DFT results

ordered W₀.₈Mo₀.₂S₁.₄Se₀.₆ [Cm] by r2SCAN+D3(BJ) -> avg. interlayer spacing 6.347 Å
Nb₈CN₄ [P4/mmm], point defect O_C, 1-in-4 replacement by DFT-PBEsol -> electronic DOS in a window of about ±0.4 eV centered on the Fermi energy 0.588 states/eV per atom
ordered IrPt₃Ge₀.₅Si₃.₅ [Pm], point defect Vac_Pt⁰ (site 3 of 6), 32-site supercell by DFT (LDA) -> electronic DOS in a window of about ±0.4 eV centered on the Fermi energy 0.218 states/eV per atom
MoWTa₃ [C2/m], (010)-oriented surface, film 6.8 angstroms in thickness by EAM (force field) -> surface energy per unit area 2.14 J/m2
ordered GaTe₀.₂₅Se₀.₂₅S₀.₅ [Pm], two-dimensional crystal, 1 ML by r2SCAN+D3(BJ) (remark: doubtful) -> conduction band minimum below the vacuum level 3.61 eV
Ti2Rh4Ni2B [I4/mmm], (101) surface, 17.7 Å film by r2SCAN+rVV10 -> WF 5.34 eV
IrFr₄O₄ [C2/m] by MS1 (remark: not the ground state) -> largest atomic spin magnetic moment 1.602 μB
Cs3RbGd4Se8 [R-3m] by DFT-HSE06 -> computed energy band gap 2.36 eV
Al₆Au₂Pd [Immm] by DFT-r2SCAN -> unit cell dimension a 4.234 Å, unit cell dimension b 5.977 Å, length of lattice vector c 12.67 Å, mass per unit volume 6.861 g cm⁻³, mean NN distance 2.557 Å, shortest interatomic distance 2.537 Å
TaNi7As2 [I4/mmm], (100) surface, 7.3 Å film by SOGGA (remark: doubtful: it includes the strain energy of another functional's geometry) -> surface energy per unit area 1.97 J/m2
NiZr₃O [Cmcm] by DFT-r2SCAN -> electronic DOS in a window of about ±0.4 eV centered on the Fermi energy 0.663 states/eV per atom
MoWNb [C2/m], (110)-oriented surface, film 7.8 angstroms in thickness by WC (remark: doubtful: it includes the strain energy of another functional's geometry) -> surface energy per unit area 3.39 J/m2
La2RhBi4 [P-4m2], neutral Bi vacancy (site 1 of 3), 28-atom cell, from the pure elements by DFT-PBEsol -> formation energy E_f 1.13 eV
Cu₃Sr, (112̄0)-oriented film, ≈10-Å-thick layer by DFT-r2SCAN -> WF 3.32 eV
Al₂S₃ [I4₁md], point defect Vac_Al⁰, 40-site supercell by RS-DDH -> computed largest energy gap near the Fermi level 2.648 eV, computed occupied-unoccupied gap 2.648 eV, total magnetic moment per cell 1 μB, largest atomic spin magnetic moment 0.310 μB [experiment: undoped Al2S3 (α, P61): band gap 4.1 eV (300 K)]
Al₂SbBi [I4̄2d], (110)-oriented surface, film 4.4 angstroms in thickness by vdW-DF2 (remark: doubtful: it includes the strain energy of another functional's geometry) -> surface energy per unit area 0.39 J/m2